formula, symmetry, case, functional, remark, formation enthalpy [eV]
Cu2ScAlO4, P2/m, "neutral interstitial O (O_{i}), 32-atom supercell, referenced to the pure elements", DFT-PBEsol, -, -0.33
Sr2ZrTiO6, I4/m, "neutral Ti-on-Sr antisite defect (TiSr), 30-atom supercell, referenced to the pure elements", DFT-PBE, -, 2.79
alpha-Ge3N4, -, "neutral Li in an interstitial position (Li_{i}), supercell size: 28 atoms, chemical potential limit: Ge-rich", DFT-PBE, -, 0.18
VSeTe, P-6m2, "neutral H interstitial, 24-atom cell, from the pure elements", PBE+D3(BJ), -, -0.61
GeSi3O8, Cmmm, "neutral O vacancy (site 2 of 3), 24-atom cell, from the pure elements", DFT-r2SCAN, doubtful, 6.91
MoTaS2Se2, P-6m2, "neutral Se-on-S antisite defect (SeS), 24-atom supercell, referenced to the pure elements", PBE+D3(BJ), -, 0.60
CaMnSi, P4/nmm, "neutral Si vacancy defect (VSi), 24-atom supercell, referenced to the pure elements", SevenNet-0 (machine-learned potential), -, 2.65
magnesiochromite (MgCr2O4), -, "neutral Mg vacancy defect (VMg), 28-atom supercell, referenced to the pure elements", DFT-r2SCAN, not the ground state, 6.57
SiGe5, I-4m2, "neutral Ge-on-Si antisite defect (GeSi), supercell size: 30 atoms, chemical potential limit: Ge-rich", TPSS, doubtful: it includes the strain energy of another functional's geometry, 0.07
Ti2HfCN2, P3m1, "neutral N vacancy defect (VN) (next to 3 Hf and 3 Ti), 24-atom supercell, referenced to the pure elements", PW91, doubtful: it includes the strain energy of another functional's geometry, 3.32
HfNbZr2O8, Fmm2, "neutral Nb-on-Zr antisite, 24-atom cell, from the pure elements", PET-MAD-S 1.6 (machine-learned potential), -, 3.70
BiInO3, R32, "neutral In vacancy defect (VIn), 30-atom supercell, referenced to the pure elements", DFT-r2SCAN, doubtful: it includes the strain energy of another functional's geometry, 5.21